Computed values

MACE-MPA-0 (machine-learned potential) gives hexagonal IrCu [P-6m2] a minimum optical phonon frequency ω_min at the Γ point (imaginary modes negative) of 105.4 cm⁻¹.

DFT-PBE predicts that a neutral Al vacancy in Ga2AlN3 [I-4m2] (30-atom cell) has a net spin magnetic moment per cell of 3 μB and a largest atomic spin magnetic moment of 0.222 μB.

DFT-r2SCAN gives Cu substituting for Ni in K2NiF4 [I4/mmm] (1 in 4) a net spin magnetic moment per cell of 1 μB and a largest atomic spin magnetic moment of 1.723 μB.

WC gives a (001) film of CaSi (about 8 Å thick, with La for the outermost Ca) a calculated electronic band gap of 0.00 eV.

DFT-PBEsol gives monoclinic In2Al2P3As [Pm] a formation energy from the elements of -0.34 eV atom⁻¹.

PW91 predicts that a (001)-oriented surface of tetragonal γ-lithium aluminate (9.4 Å film) has an electron affinity (EA) of 2.52 eV.

PET-MAD-S 1.6 (machine-learned potential) gives a (010)-oriented surface of orthorhombic NbVP2 [Imm2] (4.9 Å film) a surface energy per unit area of 2.84 J m⁻².

SevenNet-l3i5 (machine-learned potential) predicts that the (100) surface of La2BiO2 [I4/mmm] (8.2 Å film) has a surface energy per unit area of 0.71 J m⁻².